First-principles data

formula & space group & case & method & remark & result \\
\hline
MoB-type WB & - & - & r2SCAN + Boltzmann transport & this method missed its lab check & electron-phonon resistivity at 673 K along [100] 33.9 uOhm cm; ρ$_c$(673 K), phonon-limited 47.7 uOhm cm; direction-averaged phonon-limited resistivity at 673 K 37.5 uOhm cm \\
HfAu$_3$ & Pmmn & axes labelled so that a is shorter than b & r2SCAN + Boltzmann transport & this method missed its lab check & electron-phonon resistivity at 673 K along [100] 50.5 uOhm cm; phonon-limited electrical resistivity along b at 673 K 33.2 uOhm cm; ρ$_c$(673 K), phonon-limited 76.4 uOhm cm; direction-averaged phonon-limited resistivity at 673 K 47.6 uOhm cm \\